We ran harmonic transition-state theory on r²SCAN+rVV10//rev-vdW-DF2 on the surface reaction Ru(PF3)5_ads → Ru(PF3)4_ads + PF3_ads on Ru(0001) with an I precoverage of 2.5 × 10¹⁴ atoms/cm² (A = 1.59 nm²) (remark: the same calculation in rev-vdW-DF2 missed its lab check on clean surfaces' barriers; the layer has a lower arrangement that the search missed; the search may have missed a lower arrangement of the layer; the saddle is mainly another motion than the bond's breaking; may be too fast, as any rise to the separated fragments isn't counted; a reactant or product has no intact minimum; further bonds break past the saddle) and found that its log10 of the rate constant of the forward reaction in s⁻¹ at 200 °C is 8.0, its log10 of the rate constant of the forward reaction in s⁻¹ at 300 °C is 8.6, its log10 of the rate constant of the forward reaction in s⁻¹ at 400 °C is 9.0 and its log10 of the unblocked reaction probability per gas-surface encounter at 300 °C (no blocking by the layer) is -1.4.

When single Ir atom on freestanding 1T-HfSe2 monolayer with two Se vacancies at nearest sites on opposite faces is calculated with rev-vdW-DF2 on r²SCAN+rVV10 geometries (remark: the same calculation in r2SCAN+rVV10 missed its lab check; the empty opening is metastable), the E_sheet + E_free atom − E_sheet+atom at the most stable site is 8.61 eV, the transition-state energy for penetration relative to the free atom is -7.18 eV, the ΔE at the most stable site, relative to an adatom on the defect-free sheet is -3.22 eV and the E_TS for penetration vs. adatom on the pristine sheet is -1.80 eV.

We ran r²SCAN+rVV10 on a T-phase (P4mm) BaTiO3 (001) layer between two grounded V (001) contacts (16 cation planes thick, ending in TiO2 below and BaO above, bcc V strained to fit the film, abrupt single-domain model, polarized away from the top interface, planes counted from the interface that the polarization points away from) (remark: not checked against measurements; the electrode is strained by up to 5.9%) and found that its layer-averaged cation Bader charge (cation layer 7) is 1.56 e, its layer-averaged cation Bader charge (cation layer 8) is 2.28 e, its layer-averaged cation Bader charge (cation layer 9) is 1.56 e, its layer-averaged cation Bader charge (cation layer 10) is 2.28 e, its layer-averaged cation Bader charge (cation layer 11) is 1.56 e and its layer-averaged cation Bader charge (cation layer 12) is 2.28 e.

When a Ga atom (bonded to 6 O; to 5 O without the defect; 2.44 Å from the defect) at interstitial H (charge +1; as a hydroxyl; nearest metals Ga at 2.3 Å, Ga at 2.4 Å, Ga at 2.6 Å, Zn at 2.7 Å and In at 2.7 Å) in amorphous multicomponent oxide with In, Ga and Zn cations in a mole ratio of 2:2:1 is calculated with LAK on r²SCAN geometries (remark: such values missed their lab check; a learned potential made the glass), the C_Q(⁷¹Ga) is -8.9 MHz.

When migration of the Nb_Ti–V_Ti pair in C54-TiSi2 (path: the lowest for long-range travel) is calculated with RPBE (remark: not checked against measurements), the migration barrier is 4.49 eV.

We ran GGA-PBEsol on Pca2₁ ZrO2 with 3.12% Sr on cation sites, compensated by vacancies on 1.56% of O sites ((001) thin film under -2% epitaxial strain, equal biaxial, one Zr31SrO63 SQS supercell, single-domain, Cartesian 1 along the longest lattice vector of the polar cell, 3 along +P with fluorite as the zero of polarization) (remark: not checked against measurements) and found that its C44 is 82 GPa, its C55 is 86 GPa and its C66 is 123 GPa.

When the reaction Hf-O + H2O → Hf-OH + H-O of one molecule with one Hf-O bond in HfSiO4 (amorphous) (for one 2.1 Å Hf–O bond chosen for its low-energy transition state, attacked Hf coordinated by 5 O, leaving O by 3 Hf, Hf–O–Hf angles 97° and 108° to that bond) is calculated with rev-vdW-DF2 on r²SCAN+rVV10 geometries (remark: the same calculation in r2SCAN+rVV10 missed its lab check on reaction energies; a learned potential made the glass; the search is unsure in glasses with a metal; the attacked bond doesn't fully break), the energy of the product minus that of the free molecule plus the empty glass is -0.72 eV.

We ran rev-vdW-DF2 on the band of the O-H stretch of OH bonded to two Al (the lower in wavenumber of 2 such; 2 modes per cell) at the reacting site before the step O-H* + Hf(MeCp)2Me(OMe) → O-Hf(MeCp)2(OMe)* + CH4 on hydroxylated α-Al2O3(0001), with 15.3 bridging OH per nm² (1.4 nm² cell) (remark: not checked against measurements) and found that its I_IR per cell (E ⊥ surface) is 13 km/mol.

When the heterophase boundary joining fcc Cu(111) to C40-structured VSi2(0001) (bottom layer first, 3 lower to 1 upper surface cells, strain at most 1.7%, close-packed rows parallel) is calculated with GGA-PBEsol (remark: the same calculation in r2SCAN missed its lab check; an idealized interface), the W_adh, VSi2 on Cu is 3.13 J m-2.

When arsenic atom replacing selenium in a free-standing 1T-ZrSe2 monolayer is calculated with rev-vdW-DF2 (remark: depends on the cell's size; a lower bound, as the guest's own compounds aren't counted; not checked against measurements), the E^f[D^0] at the Zr-rich limit, with solid As as the As reservoir is 0.01 eV and the E^f[D^0] at the Se-rich limit, with solid As as the As reservoir is 1.96 eV.

We ran r²SCAN+rVV10//rev-vdW-DF2 on SiH3Cl adsorbed on the Co/Si-terminated CoSi(100) surface (remark: the same calculation in rev-vdW-DF2 missed its lab check; the slab's lower magnetic state isn't used) and found that its E_ads (negative if bound) is -1.78 eV and its formation energy referenced to gas-phase SiH4, HCl and H2 is -2.57 eV.

We ran r²SCAN+rVV10 on a 3-layer stack of α-In2Se3 (fourfold side down) in AbBcA BaAcB AbBcA stacking (sites labeled bottom to top, uppercase for anions and lowercase for cations) (remark: not checked against measurements; rough, as the gap is nearly or fully closed; a negative gap means that bands overlap) and found that its calculated E_gap is -0.07 eV.

When substitutional Se at the Σ5(310)[001] symmetric tilt grain boundary in fcc Cu (1 Se atom per 0.20 nm² of GB, loaded normal to the GB at 0 K, lateral dimensions fixed, 40-site bicrystal, minimum width 3.6 Å, GB spacing 12 Å, strain relative to the clean bicrystal length, tension positive) is calculated with RPBE (remark: not fully relaxed), the σ_nn(ε = 12.75%) is 5.8 GPa, the σ_nn(ε = 13.5%) is 5.2 GPa and the σ_nn(ε = 15%) is 3.2 GPa.

When MoO(OH)I2* + H* → MoOI2* + H2O* on Mo(111) is calculated with rev-vdW-DF2 (remark: this method puts whole depositions too far uphill; a bond is so stretched that an adsorbate may be little more than its pieces), the reaction energy E_rxn, non-interacting separate adsorbates is 1.17 eV.

We ran GGA-PBEsol on a 2-atom W cluster adsorbed on Si(111) whose top Si atoms each carry one CH3 (lowest total energy among the structures sampled, no cluster-surface reaction) (remark: the same calculation in r2SCAN+rVV10 missed its lab check) and found that its energy per atom relative to the bulk metal is 6.09 eV and its energy released per atom on forming the adsorbed cluster from free gas-phase atoms (positive if exothermic) is 3.05 eV.

When the aqueous conversion of [Zn(CH2N5)(OH)(H2O)2] (distorted tetrahedral, singlet, ligand bound by 1 ring N) to [Zn(CH3N5)(OH)2(H2O)] (tetrahedral, singlet, ligand bound by 1 ring N, protonated at ring N) (balanced by liquid water; ligand, in any protonation state: 5-aminotetrazolate) is calculated with r²SCAN-D4/SMD//B3LYP-D4 with no outer waters (remark: not checked against measurements), the standard ΔG at 25 °C is 7.1 kJ mol⁻¹.